Simulation summary

When Si_Sb in CoNi2Sb in P4/mmm, #123 (1 out of 8) is calculated with PET-MAD-S 1.6 (machine-learned potential), the substitution energy is -1.2 eV.

When Se_O (site 1 of 3) in alpha-LaB3O6 (1 out of 36) is calculated with SevenNet-0 (machine-learned potential), the substitution energy is 5.2 eV.

We ran rVV10 on Ti_Sn (6-fold site) in Sn3O4 in P21/c, #14 (1 out of 12) and found that its substitution energy is -4.1 eV.

We ran DFT-PBEsol on Li_Ga in Mg6ZnGa in I4/mmm, #139 (1 out of 5) (remark: doubtful) and found that its substitution energy is 0.0 eV.

When Pt_Ir in Mg3TaIr4 in P4/mmm, #123 (1 out of 16) is calculated with DFT-r2SCAN (remark: doubtful: it includes the strain energy of another functional's geometry), the substitution energy is -0.5 eV.

When Cl_S (6-fold site) in La3NOS2 in C2/m, #12 (1 out of 8) is calculated with r²SCAN+SOC (remark: doubtful: it includes the strain energy of another functional's geometry), the substitution energy is 0.6 eV.

We ran MACE-MPA-0 (machine-learned potential) on S_O (site 3 of 3) in Ta2O5 in Cmmm, #65 (1 out of 30) and found that its substitution energy is 4.3 eV.

When Ga substituting for Sn in AuIn3SnSb in Pmm2 (1 in 4) is calculated with DFT-r2SCAN, the substitution energy is -0.2 eV.

We ran r²SCAN+D3(BJ) on Sc_Nb (site 1 of 2) in HfNb3C4 in Cmmm, #65 (1 out of 12) and found that its substitution energy is -0.6 eV.

When F_Cl (site 2 of 2) in Na2AgPbCl6 in R3, #146 (1 out of 24) is calculated with DFT-r2SCAN, the substitution energy is -1.5 eV.

We ran DFT-r2SCAN on Zr_Nb (site 4 of 4) in Nb15Rh in Pm-3m, #221 (1 out of 30) and found that its substitution energy is 0.3 eV.

When Nb_Ti in Mg2TiIr5B2 in P4/mbm, #127 (1 out of 4) is calculated with DFT-PBEsol (remark: doubtful), the substitution energy is 1.1 eV.